| compound | method | remark | shortest Si–Nb bond length between adsorbate and surface [Å] | shortest Si-Si bond length at the adsorbate/surface interface [Å] | shortest H–Nb bond length between adsorbate and surface [Å] | maximum Br-Si bond length within the adsorbate [Å] | maximum Si-H bond length within the adsorbate [Å] |
|---|---|---|---|---|---|---|---|
| SiH2Br2* on Si-terminated NbSi2(10-12) | rev-vdW-DF2 | some starts fell apart, so it may be short-lived | 2.63 | 2.66 | 1.90 | 2.31 | 1.73 |